Calculated properties

α-quartz SiO2(0001) with a geminal silanol density of 9.7 nm⁻², band of the Si-O stretch of OH bonded to Si (mixed with the antisymmetric Si-O stretch of OH bonded to Si; the higher in wavenumber of 2 such; 3 modes per cell) at the reacting site after the step O-H* + HfCl4 → O-HfCl3* + HCl, 1.4 nm² cell; PBEsol (remark: not checked against measurements; the product may have lower forms); infrared intensity (per cell, field normal to the surface): 46 km/mol